- In3AlGa2Sb6 in P31m, no. 157: r²SCAN volume 32.1 Å³ per atom
- La5YSc2O12 in P1, no. 1: MACE-MPA-0 (machine-learned potential) volume 16.3 Å³ per atom